Simulation summary

According to r2SCAN+rVV10, the etch step (*Si)2SiCl2 + H2O(g) → (*Si)SiCl2(OH) + *SiH (H2O breaking the Si-Si back bond; once the site has reacted with 1 Cl2) on Si(100)-(2×1), with one Cl on each dimer atom (1.18 nm² cell) (remark: includes the strain of a crowded layer; its k-points omit Γ, so the gap may be too wide) has a highest occupied level of the slab (before the step, relative to vacuum) of -6.17 eV and a lowest unoccupied level of the slab (before the step, relative to vacuum) of -4.55 eV.
At the r2SCAN+rVV10 level, the etch step (*O)3SnF + H2O(g) → (*O)2SnF(OH)···*OH (H2O adding across the Sn-O back bond; Sn in place of the reacting Si atom) on α-cristobalite SiO2(101) surface with 4.9 single silanols/nm² (1.63 nm² supercell) shows a highest occupied level of the slab (before the step, relative to vacuum) of -8.28 eV, a lowest unoccupied level of the slab (before the step, relative to vacuum) of -3.32 eV and a change in the cell's outward dipole (at the transition state, from the surface before the step) of -0.01 e Å.